DFT results

Ge2SnClF7 [Cm] was studied in MACE-MPA-0 (machine-learned potential) (remark: doubtful: it includes the strain energy of another functional's geometry), where its mixing energy relative to Ge2SnF8 and Ge2SnCl8 in the C2/m structure equals -9.785 meV per atom.